DFT results

gaseous VO⁺, triplet, cation of: vanadium monoxide; ωB97X-D3(BJ); vibrational zero-point energy: 0.074 eV; vibrational constant ωe: 1198 cm⁻¹
bare tungsten(110), bis(ethylcyclopentadienyl)ruthenium adsorbed on a full inhibitor layer of trimethoxy(propyl)silane (bound by Si(nPr)(OMe)3 → SiC5H13O2* + CH2O* + ½ H2; 2.0 per nm²), slab cell with a surface area of 1.48 nm²; transition-state theory on r2SCAN+rVV10 (remark: not checked against measurements; with estimated vibrations); Ea(molecular desorption, 250 °C) in the Arrhenius rate law: 0.92 eV; base-10 logarithm of the Arrhenius A factor for non-dissociative desorption in s⁻¹ at 250 °C: 18.2; log10[k_des,mol (s⁻¹)] at 150 °C: 7.3; log10[k_des,mol (s⁻¹)] at 250 °C: 9.4; log10[k_des,mol (s⁻¹)] at 350 °C: 10.8
CH2CH* on Si-terminated TiSi2(021) (C49 phase, cell with a < c < b); rev-vdW-DF2; q_Bader(ads): -0.87 e; adsorption-induced work function change at a coverage of one adsorbate per 1.36 nm²: -0.26 eV; harmonic ν_max of the adsorbate: 3109 cm⁻¹
Ru(0001) surface with a 1/4 ML p(2×2) oxygen adlayer in hcp hollow sites, O atom (bonded to O, and to Ru of the surface) of intact adsorbed O2, coverage 0.99 × 10¹⁴ cm⁻²; r2SCAN+rVV10 (remark: at best metastable, as a reacted form is lower); bond length d(O-O): 1.44 Å; distance from adsorbate O to the bonded surface Ru atom: 1.97 Å; height z (z = 0 at the top heavy atom of the adsorbate-free surface): 0.7 Å
fluorinated monoclinic HfO2(-111), with 18.3 F per nm²; HSE06//r2SCAN+rVV10 (remark: the surface is metastable, as it has a lower form; a thin slab's edges, which may be those of its other face); VBM vs. vacuum: -10.54 eV; conduction-band minimum (CBM) referenced to vacuum: -4.21 eV
the aqueous cleavage of the Si-C bond of Si(OH)3-CH2CH2SiH3 (a cluster model of SiC or SiCO) by HF, 3 further explicit waters, etchant at 1 mol/L, associative path; LC-ωPBE-D3(BJ)/SMD//B3LYP-D4 (remark: this method missed its lab check; the change with temperature is unreliable); log10 of the per-bond transition state theory rate in s⁻¹ at 80 °C in 1 M etchant: -13.4
β-Si3N4(0001) with surface group densities of 6.0 nm⁻² (OH) and 6.0 nm⁻² (NH), reaction O-H* + MoOF4 → O-MoOF3* + HF, 10 Pa gas pressure, 1.50 nm² cell; transition-state theory on r2SCAN+rVV10 (remark: this method missed its lab check on sticking probabilities; from a constrained structure, not a true saddle; includes a surface proton's move; the slab has a lower form; with estimated vibrations); log10 of the site-normalised net rate (s⁻¹) at 150 °C, parallel reactions not considered: -0.9; log10 of the site-normalised net rate (s⁻¹) at 250 °C, parallel reactions not considered: -0.5; log10 of the site-normalised net rate (s⁻¹) at 350 °C, parallel reactions not considered: -0.4; log10 of the site-normalised net rate (s⁻¹) at 450 °C, parallel reactions not considered: -0.3
an adlayer of Al(CH3) on Mo(321), 1.11 nm² cell; rev-vdW-DF2 (remark: not checked against measurements); average formation energy per adsorbed species at 0.9 per square nanometre, referred to solid aluminum and the gases CH4 and H2: -1.16 eV; average formation energy per adsorbed species at 3.6 per square nanometre, referred to solid aluminum and the gases CH4 and H2: -1.14 eV; average formation energy per adsorbed species at 4.5 per square nanometre, referred to solid aluminum and the gases CH4 and H2: -1.10 eV; average formation energy per adsorbed species at 5.4 per square nanometre, referred to solid aluminum and the gases CH4 and H2: -1.07 eV; average formation energy per adsorbed species at 8.1 per square nanometre, referred to solid aluminum and the gases CH4 and H2: -0.97 eV; average formation energy per adsorbed species at 9.0 per square nanometre, referred to solid aluminum and the gases CH4 and H2: -0.85 eV
hydroxylated α-Al2O3(0001) termination with 15.3 μ-OH/nm², surface O atom (bonded to 2 Al, and to Ti of the adsorbate; accepting an H bond from O; level with the adsorbate-free surface's top heavy atom) beside the adsorbed product of the step O-H* + TiCl4 → O-TiCl3* + HCl, coverage 0.73 × 10¹⁴ cm⁻²; PBEsol ΔSCF on r2SCAN+rVV10 geometries (remark: its lab check passed, but had no case like this; the product may have lower forms); O 1s core-electron binding energy (CEBE) from the adsorbate-free substrate's vacuum level on a scale anchored to one measured line: 534.35 eV; O 1s chemical shift referenced to the substrate's own O 1s line: 0.00 eV
bare copper(111), reaction [C4H9S]* + Hf(NMe2)4 → NMe2* + [C4H9S]Hf(NMe2)3 (Hf(NMe2)4 = tetrakis(dimethylamido)hafnium) at a full inhibitor layer of butanethiol (bound by BuSH → C4H9S* + ½ H2; 6.1 per nm²), less one molecule per cell,, 10 Pa gas pressure, 1.48 nm² cell; transition-state theory on optB88-vdW//r2SCAN+rVV10 (remark: not checked against measurements; a surface atom is drawn up, over an unknown barrier; an inhibitor lifts off the surface, over an unknown barrier; from a constrained structure, not a true saddle; with estimated vibrations); log10 of the rate constant from the adsorbed state in s⁻¹ at 250 °C: -18.8
near-interface N_O plus F in an a-Al2O3/a-InGaZnO4 stack, z = 2.5 Å into amorphous InGaZnO4, with z = 0 at interface 1; TASK (remark: one site in one model; a metastable level in HSE06; the glass itself may hold the carrier; includes a wider rearrangement of the stack; an unsure charge correction; the same calculation in HSE06 missed its lab check); thermodynamic transition level ε(0/-1) relative to the valence band maximum of amorphous InGaZnO4: 0.65 eV; thermodynamic transition level ε(-1/-2) relative to the valence band maximum of amorphous InGaZnO4: 0.68 eV
amorphous InGaZnO_x (In/Ga/Zn molar ratio 5/1/6), Zn atom (bonded to 4 O; to 5 O without the defect; 2.59 Å from the defect) at an O vacancy holding one H (charge +1; as H on metal; the missing O was bonded to 2 In and 2 Zn; nearest metals Zn at 2.2 Å, In at 2.2 Å, Zn at 2.6 Å, Zn at 2.6 Å and In at 2.7 Å); LAK on r2SCAN geometries (remark: such values missed their lab check; a learned potential made the glass); ⁶⁷Zn quadrupolar coupling constant C_Q: 34.8 MHz